{"formula": "InAl3P2As2", "sg": "R3m", "case": "-1% biaxial strain in the (0001) plane", "xc": "DFT-PBEsol", "strain energy per atom [meV/atom]": 2.301, "mean biaxial stress (tension positive) [GPa]": -1.636}
{"formula": "CsAcS2", "sg": "P63/mmc, #194", "xc": "DFT-PBEsol", "cell volume per atom [Å3/atom]": 33.7}
{"formula": "ordered Hg0.4Zn0.6S0.2Se0.8", "sg": "R3m, #160", "case": "under biaxial strain of +1.2% in the (11-20) plane", "xc": "Stillinger-Weber (force field)", "lowest Γ-point phonon frequency excluding acoustic modes (imaginary reported as negative) [cm⁻¹]": 33.49}
{"formula": "Y3SbTe2", "sg": "P-3m1", "case": "on the lattice of In3SbTe2", "xc": "hybrid DFT (HSE06)", "D(E) averaged from about 0.2 eV below to about 0.2 eV above EF [states/eV per atom]": 0.399}
{"formula": "Sc2TiTe4", "sg": "Cmmm, #65", "case": "lattice parameters set to Sc2HfTe4 values", "xc": "DFT-PBEsol", "remark": "without LO-TO splitting", "highest-frequency Γ mode without LO–TO splitting [cm⁻¹]": 242}
{"formula": "VTaSi", "sg": "P4/nmm", "xc": "DFT (r2SCAN)", "D(E) averaged from about 0.2 eV below to about 0.2 eV above EF [states/eV per atom]": 0.703, "intraband plasma frequency ωp (isotropic average) [eV]": 3.966, "ωp (basal plane) [eV]": 4.480, "Drude ħω_p (c-axis component) [eV]": 2.654, "directionally averaged resistivity–mean free path product [10⁻¹⁶ Ω m²]": 12.90, "in-plane ρλ product [10⁻¹⁶ Ω m²]": 10.74}
{"formula": "VTi3C2Si2", "sg": "Pmm2, #25", "xc": "DFT-PBEsol", "lowest Γ-point phonon frequency excluding acoustic modes (imaginary reported as negative) [cm⁻¹]": 84.02}
{"formula": "dolomite-type BaB2SnO6", "case": "under biaxial strain of -0.5% in the (0001) plane", "xc": "DFT-PBEsol", "lowest Γ-point phonon frequency excluding acoustic modes (imaginary reported as negative) [cm⁻¹]": 89.13, "mean electronic dielectric constant ε∞": 3.300, "long-wavelength index of refraction (isotropic average)": 1.817, "optical anisotropy Δn (ne − no)": -0.117}